Simulation summary

NbSn2PtTe7Se [Pm]
functional: LDA
remark: doubtful: it includes the strain energy of another functional's geometry
formation energy referenced to the P2/m phases of NbSn2PtTe8 and NbSn2PtSe8: 8.437 meV/atom